formula	symmetry	case	method	remark	result
Al3As4Ga2Sb	No. 44	neutral hydrogen interstitial (H_i), supercell size: 30 atoms	DFT (r2SCAN)	-	calculated largest eigenvalue gap in the neighborhood of the Fermi level 1.080 eV; calculated occupied-unoccupied gap 0.000 eV
stannite CdCu2GeTe4	-	platinum replacing cadmium (PtCd), 1 of 4 replaced	DFT (r2SCAN)	-	calculated occupied-unoccupied gap 0.000 eV
C3Nb2Y2	No. 12	(110) surface plane, 9.7 Å thick	WC	-	DOS within ~0.2 eV of EF 0.521 states/eV per atom
La4CuO7	C2/m	Ba substituting for La (8-fold site), 1 in 12	DFT (r2SCAN)	-	ΔE_sub 3.38 eV
CuIn4Ir	No. 123	neutral indium on the copper site (InCu), 24-atom simulation cell, with respect to the elemental phases	SOGGA	doubtful: it includes the strain energy of another functional's geometry	formation energy E_f 0.31 eV
HfZrAs2S2	C2	neutral Zr-on-Hf antisite, 30-atom cell, from the pure elements	DFT-PBEsol	-	formation energy E_f -0.20 eV
Au2In3Pd3	No. 193	mercury replacing gold (HgAu), 1 of 8 replaced	DFT-PBEsol	-	ΔE_sub 0.14 eV
rutile tin(IV) oxide	-	(101) surface plane, 5.3 Å thick	hybrid DFT (HSE06)	-	⟨dNN⟩ 1.986 angstrom; film thickness t from the outermost nuclear positions 4.285 angstrom; separation of the closest pair of atoms 1.955 angstrom